| formula | symmetry | case | functional | result |
|---|---|---|---|---|
| ScAlO3 | R3c | - | RPBE | reciprocal of the direction-averaged inverse hole effective mass 1.129 m0 |
| VZr₁₁O₂₄ | No. 25 | +2% biaxial strain in the (001) plane | DFT-PBE | cell length a 7.408 angstrom; lattice parameter b 10.96 angstrom; cell length c 5.220 angstrom; calculated density 5.636 g cm⁻³; average nearest-neighbor distance 2.053 angstrom; shortest O nearest-neighbour distance 1.841 angstrom |